First-principles data

r2SCAN+rVV10 run on amorphous Ga2O3, reaction Ga-O + H2S → Ga-SH + H-O of one molecule with one Ga-O bond, at one 1.91 Å bond picked for a low transition state, with the attacked Ga bonded to 5 O, and the leaving O to 3 Ga at angles of 120° and 121° to the bond, before the molecule comes (remark: a learned potential made the glass) finished: Bader atomic charge Q of the attacked gallium centre = 1.96 e, leaving O Bader charge = -1.29 e
r2SCAN+rVV10 run on non-crystalline InGaZnO4, reaction Ga-O + H2O → Ga-OH + H-O of one molecule with one Ga-O bond, at one 1.91 Å bond picked for a low transition state, with the attacked Ga bonded to 5 O, and the leaving O to 2 Ga and 1 In at angles of 104° and 105° to the bond, before the molecule comes (remark: a learned potential made the glass) finished: Bader atomic charge Q of the attacked gallium centre = 1.94 e, leaving O Bader charge = -1.28 e